DFT results

At the r²SCAN level, an O atom (bonded to 1 Ga and 2 Zn; 3.56 Å from the defect) at an O vacancy (charge +2; the missing O was bonded to 1 In and 3 Zn; nearest metals In at 2.0 Å, Zn at 2.0 Å, Zn at 2.3 Å, Zn at 3.1 Å and Zn at 3.2 Å) in amorphous InGaZnO4 of low density (4.75 g/cm³) (remark: not checked against measurements; a learned potential made the glass; without the cell's charged background, about 0.2 eV higher per unit of positive charge; with the core hole its sign may differ) shows an initial-state O 1s binding-energy shift (relative to its element's mean in the defect-free film) of 0.24 eV and an initial-state O 1s binding-energy shift (relative to the same atom without the defect) of 0.37 eV.